Calculated properties

compound; case; theory; remark; result
gaseous HNCO; name: isocyanic acid; G0W0@ωB97X-D3(BJ)//ωB97X-D3(BJ); -; "electron binding energy of occupied level 1, numbered downward from the highest with degenerate levels taken together 11.8 eV; electron binding energy of occupied level 2, numbered downward from the highest with degenerate levels taken together 12.5 eV; electron binding energy of occupied level 3, numbered downward from the highest with degenerate levels taken together 16.4 eV; electron binding energy of occupied level 4, numbered downward from the highest with degenerate levels taken together 17.8 eV"
gaseous TeCl(OtBu); name: (tert-butoxo)chlorotellurium; G0W0@ωB97X-D3(BJ)//ωB97X-D3(BJ); -; electron binding energy of occupied level 1, numbered downward from the highest with degenerate levels taken together 8.2 eV
gaseous Si(NMe2)(OH); name: (dimethylamido)(hydroxo)silicon; G0W0@ωB97X-D3(BJ)//ωB97X-D3(BJ); -; "electron binding energy of occupied level 1, numbered downward from the highest with degenerate levels taken together 8.9 eV; electron binding energy of occupied level 2, numbered downward from the highest with degenerate levels taken together 9.2 eV; electron binding energy of occupied level 3, numbered downward from the highest with degenerate levels taken together 12.6 eV; electron binding energy of occupied level 4, numbered downward from the highest with degenerate levels taken together 12.8 eV; electron binding energy of occupied level 5, numbered downward from the highest with degenerate levels taken together 13.4 eV; electron binding energy of occupied level 6, numbered downward from the highest with degenerate levels taken together 14.1 eV"
gaseous SiH2(SMe2); name: (dimethyl sulfide)dihydridosilicon; G0W0@ωB97X-D3(BJ)//ωB97X-D3(BJ); -; "electron binding energy of occupied level 1, numbered downward from the highest with degenerate levels taken together 7.7 eV; electron binding energy of occupied level 2, numbered downward from the highest with degenerate levels taken together 10.4 eV; electron binding energy of occupied level 3, numbered downward from the highest with degenerate levels taken together 10.9 eV; electron binding energy of occupied level 4, numbered downward from the highest with degenerate levels taken together 12.6 eV; electron binding energy of occupied level 5, numbered downward from the highest with degenerate levels taken together 13.8 eV; electron binding energy of occupied level 6, numbered downward from the highest with degenerate levels taken together 15.3 eV"
gaseous SnMe2(iPr); name: isopropyldimethyltin; G0W0@ωB97X-D3(BJ)//ωB97X-D3(BJ); not checked against measurements; "electron binding energy of occupied level 1, numbered downward from the highest with degenerate levels taken together 7.4 eV; electron binding energy of occupied level 2, numbered downward from the highest with degenerate levels taken together 9.1 eV; electron binding energy of occupied level 3, numbered downward from the highest with degenerate levels taken together 9.4 eV; electron binding energy of occupied level 4, numbered downward from the highest with degenerate levels taken together 9.8 eV; electron binding energy of occupied level 5, numbered downward from the highest with degenerate levels taken together 10.1 eV; electron binding energy of occupied level 6, numbered downward from the highest with degenerate levels taken together 12.1 eV"
gaseous NHSiMe3; name: trimethylsilylaminyl radical; G0W0@ωB97X-D3(BJ)//ωB97X-D3(BJ); not checked against measurements; "electron binding energy of occupied level 1, numbered downward from the highest with degenerate levels taken together 10.0 eV; electron binding energy of occupied level 2, numbered downward from the highest with degenerate levels taken together 10.6 eV; electron binding energy of occupied level 3, numbered downward from the highest with degenerate levels taken together 11.3 eV; electron binding energy of occupied level 4, numbered downward from the highest with degenerate levels taken together 11.5 eV; electron binding energy of occupied level 5, numbered downward from the highest with degenerate levels taken together 12.2 eV; electron binding energy of occupied level 6, numbered downward from the highest with degenerate levels taken together 13.2 eV"
gaseous GaMe2(NiPr2); name: (diisopropylamido)dimethylgallium; G0W0@ωB97X-D3(BJ)//ωB97X-D3(BJ); -; electron binding energy of occupied level 1, numbered downward from the highest with degenerate levels taken together 7.9 eV
gaseous WCp2; name: bis(cyclopentadienyl)tungsten; G0W0@ωB97X-D3(BJ)//ωB97X-D3(BJ); not checked against measurements; "electron binding energy of occupied level 1, numbered downward from the highest with degenerate levels taken together 5.5 eV; electron binding energy of occupied level 2, numbered downward from the highest with degenerate levels taken together 6.3 eV; electron binding energy of occupied level 3, numbered downward from the highest with degenerate levels taken together 6.5 eV; electron binding energy of occupied level 4, numbered downward from the highest with degenerate levels taken together 6.6 eV; electron binding energy of occupied level 5, numbered downward from the highest with degenerate levels taken together 8.7 eV; electron binding energy of occupied level 6, numbered downward from the highest with degenerate levels taken together 8.8 eV"
gaseous La(NH2)3; name: triamidolanthanum; G0W0@ωB97X-D3(BJ)//ωB97X-D3(BJ); not checked against measurements; "electron binding energy of occupied level 1, numbered downward from the highest with degenerate levels taken together 8.3 eV; electron binding energy of occupied level 2, numbered downward from the highest with degenerate levels taken together 8.8 eV; electron binding energy of occupied level 3, numbered downward from the highest with degenerate levels taken together 10.8 eV; electron binding energy of occupied level 4, numbered downward from the highest with degenerate levels taken together 11.6 eV; electron binding energy of occupied level 5, numbered downward from the highest with degenerate levels taken together 14.9 eV; electron binding energy of occupied level 6, numbered downward from the highest with degenerate levels taken together 23.4 eV"
gaseous GaH2(OiPr); name: dihydrido(isopropoxo)gallium; G0W0@ωB97X-D3(BJ)//ωB97X-D3(BJ); -; electron binding energy of occupied level 1, numbered downward from the highest with degenerate levels taken together 10.2 eV
gaseous Ru(MeCp)2; name: bis(methylcyclopentadienyl)ruthenium; G0W0@ωB97X-D3(BJ)//ωB97X-D3(BJ); not checked against measurements; "electron binding energy of occupied level 1, numbered downward from the highest with degenerate levels taken together 7.3 eV; electron binding energy of occupied level 2, numbered downward from the highest with degenerate levels taken together 8.2 eV; electron binding energy of occupied level 3, numbered downward from the highest with degenerate levels taken together 8.5 eV; electron binding energy of occupied level 4, numbered downward from the highest with degenerate levels taken together 9.9 eV; electron binding energy of occupied level 5, numbered downward from the highest with degenerate levels taken together 11.8 eV; electron binding energy of occupied level 6, numbered downward from the highest with degenerate levels taken together 12.3 eV"
gaseous TeCl(NHMe); name: chloro(methylamido)tellurium; G0W0@ωB97X-D3(BJ)//ωB97X-D3(BJ); -; electron binding energy of occupied level 1, numbered downward from the highest with degenerate levels taken together 8.3 eV
gaseous TiCp2Me2; name: bis(cyclopentadienyl)dimethyltitanium; G0W0@ωB97X-D3(BJ)//ωB97X-D3(BJ); not checked against measurements; "electron binding energy of occupied level 1, numbered downward from the highest with degenerate levels taken together 8.3 eV; electron binding energy of occupied level 2, numbered downward from the highest with degenerate levels taken together 8.8 eV; electron binding energy of occupied level 3, numbered downward from the highest with degenerate levels taken together 9.4 eV; electron binding energy of occupied level 4, numbered downward from the highest with degenerate levels taken together 12.5 eV; electron binding energy of occupied level 5, numbered downward from the highest with degenerate levels taken together 13.0 eV; electron binding energy of occupied level 6, numbered downward from the highest with degenerate levels taken together 13.2 eV"
gaseous SO(OH)2; name: sulfurous acid; G0W0@ωB97X-D3(BJ)//ωB97X-D3(BJ); -; "electron binding energy of occupied level 1, numbered downward from the highest with degenerate levels taken together 11.2 eV; electron binding energy of occupied level 2, numbered downward from the highest with degenerate levels taken together 12.1 eV; electron binding energy of occupied level 3, numbered downward from the highest with degenerate levels taken together 13.2 eV; electron binding energy of occupied level 4, numbered downward from the highest with degenerate levels taken together 13.8 eV; electron binding energy of occupied level 5, numbered downward from the highest with degenerate levels taken together 14.4 eV; electron binding energy of occupied level 6, numbered downward from the highest with degenerate levels taken together 16.3 eV"
gaseous SnCpCl3; name: trichloro(cyclopentadienyl)tin; G0W0@ωB97X-D3(BJ)//ωB97X-D3(BJ); -; electron binding energy of occupied level 1, numbered downward from the highest with degenerate levels taken together 9.2 eV
gaseous AlH(SH); name: hydrido(sulfanyl)aluminium; G0W0@ωB97X-D3(BJ)//ωB97X-D3(BJ); not checked against measurements; "electron binding energy of occupied level 1, numbered downward from the highest with degenerate levels taken together 8.2 eV; electron binding energy of occupied level 2, numbered downward from the highest with degenerate levels taken together 10.2 eV; electron binding energy of occupied level 3, numbered downward from the highest with degenerate levels taken together 11.1 eV; electron binding energy of occupied level 4, numbered downward from the highest with degenerate levels taken together 11.6 eV; electron binding energy of occupied level 5, numbered downward from the highest with degenerate levels taken together 12.9 eV; electron binding energy of occupied level 6, numbered downward from the highest with degenerate levels taken together 13.4 eV"
gaseous AgCl(C2H4); name: chloro(ethylene)silver; G0W0@ωB97X-D3(BJ)//ωB97X-D3(BJ); not checked against measurements; "electron binding energy of occupied level 1, numbered downward from the highest with degenerate levels taken together 9.6 eV; electron binding energy of occupied level 2, numbered downward from the highest with degenerate levels taken together 10.0 eV; electron binding energy of occupied level 3, numbered downward from the highest with degenerate levels taken together 11.7 eV; electron binding energy of occupied level 4, numbered downward from the highest with degenerate levels taken together 12.7 eV; electron binding energy of occupied level 5, numbered downward from the highest with degenerate levels taken together 12.9 eV; electron binding energy of occupied level 6, numbered downward from the highest with degenerate levels taken together 14.0 eV"
gaseous RhOF; name: fluorooxorhodium; G0W0@ωB97X-D3(BJ)//ωB97X-D3(BJ); not checked against measurements; "electron binding energy of occupied level 1, numbered downward from the highest with degenerate levels taken together 10.4 eV; electron binding energy of occupied level 2, numbered downward from the highest with degenerate levels taken together 11.1 eV; electron binding energy of occupied level 3, numbered downward from the highest with degenerate levels taken together 11.8 eV; electron binding energy of occupied level 4, numbered downward from the highest with degenerate levels taken together 12.4 eV; electron binding energy of occupied level 5, numbered downward from the highest with degenerate levels taken together 12.8 eV; electron binding energy of occupied level 6, numbered downward from the highest with degenerate levels taken together 13.2 eV"
gaseous Al(OAc); name: (acetato)aluminium; G0W0@ωB97X-D3(BJ)//ωB97X-D3(BJ); -; electron binding energy of occupied level 1, numbered downward from the highest with degenerate levels taken together 8.3 eV
gaseous In(SiH3)2; name: bis(silyl)indium; G0W0@ωB97X-D3(BJ)//ωB97X-D3(BJ); not checked against measurements; "electron binding energy of occupied level 1, numbered downward from the highest with degenerate levels taken together 7.0 eV; electron binding energy of occupied level 2, numbered downward from the highest with degenerate levels taken together 8.8 eV; electron binding energy of occupied level 3, numbered downward from the highest with degenerate levels taken together 9.2 eV; electron binding energy of occupied level 4, numbered downward from the highest with degenerate levels taken together 12.3 eV; electron binding energy of occupied level 5, numbered downward from the highest with degenerate levels taken together 12.4 eV; electron binding energy of occupied level 6, numbered downward from the highest with degenerate levels taken together 12.9 eV"
gaseous W(CO)2; name: dicarbonyltungsten; G0W0@ωB97X-D3(BJ)//ωB97X-D3(BJ); not checked against measurements; "electron binding energy of occupied level 1, numbered downward from the highest with degenerate levels taken together 7.2 eV; electron binding energy of occupied level 2, numbered downward from the highest with degenerate levels taken together 7.8 eV; electron binding energy of occupied level 3, numbered downward from the highest with degenerate levels taken together 7.9 eV; electron binding energy of occupied level 4, numbered downward from the highest with degenerate levels taken together 8.1 eV; electron binding energy of occupied level 5, numbered downward from the highest with degenerate levels taken together 8.4 eV; electron binding energy of occupied level 6, numbered downward from the highest with degenerate levels taken together 13.6 eV"
gaseous VMe; name: methylvanadium; G0W0@ωB97X-D3(BJ)//ωB97X-D3(BJ); not checked against measurements; "electron binding energy of occupied level 1, numbered downward from the highest with degenerate levels taken together 6.8 eV; electron binding energy of occupied level 2, numbered downward from the highest with degenerate levels taken together 7.9 eV; electron binding energy of occupied level 3, numbered downward from the highest with degenerate levels taken together 8.6 eV; electron binding energy of occupied level 4, numbered downward from the highest with degenerate levels taken together 8.8 eV; electron binding energy of occupied level 5, numbered downward from the highest with degenerate levels taken together 9.2 eV; electron binding energy of occupied level 6, numbered downward from the highest with degenerate levels taken together 12.9 eV"
gaseous Si(O)Me2; name: dimethyloxosilicon; G0W0@ωB97X-D3(BJ)//ωB97X-D3(BJ); -; "electron binding energy of occupied level 1, numbered downward from the highest with degenerate levels taken together 10.1 eV; electron binding energy of occupied level 2, numbered downward from the highest with degenerate levels taken together 10.9 eV; electron binding energy of occupied level 3, numbered downward from the highest with degenerate levels taken together 11.9 eV; electron binding energy of occupied level 4, numbered downward from the highest with degenerate levels taken together 12.6 eV; electron binding energy of occupied level 5, numbered downward from the highest with degenerate levels taken together 14.9 eV; electron binding energy of occupied level 6, numbered downward from the highest with degenerate levels taken together 15.3 eV"
gaseous H2SO4; name: sulfuric acid; G0W0@ωB97X-D3(BJ)//ωB97X-D3(BJ); -; "electron binding energy of occupied level 1, numbered downward from the highest with degenerate levels taken together 12.6 eV; electron binding energy of occupied level 2, numbered downward from the highest with degenerate levels taken together 13.0 eV; electron binding energy of occupied level 3, numbered downward from the highest with degenerate levels taken together 14.3 eV; electron binding energy of occupied level 4, numbered downward from the highest with degenerate levels taken together 15.3 eV; electron binding energy of occupied level 5, numbered downward from the highest with degenerate levels taken together 15.9 eV; electron binding energy of occupied level 6, numbered downward from the highest with degenerate levels taken together 17.3 eV"